Computed values

Ti2TaSi6 in C222, (001) surface, 19.6 Å film by hybrid DFT (HSE06) => theoretical band-gap energy 0.0 eV
InGaAs2 in I-42d by hybrid DFT (HSE06) => theoretical lowest direct band-gap energy E<sub>dir</sub> 0.745 eV; vs experiment: Ga0.5In0.5As (alloy, F-43m): band gap 0.72 eV (polycrystal, 300 K, direct, n = 5e16 to 2.5e18 cm-3, photoconductivity)
NiAu2, (001) film, about 13 Å thick, with Cu for the outermost Au by DFT (r2SCAN) => net magnetization 0.2 μB per atom
SrAg<sub>6</sub>Zn<sub>6</sub> in C2/m, neutral Ag vacancy (site 1 of 3), 26-atom cell, μ<sub>i</sub> = μ<sub>i</sub>(pure element) by hybrid DFT (HSE06) (remark: doubtful: it includes the strain energy of another functional's geometry) => ΔE<sub>f</sub> 0.8 eV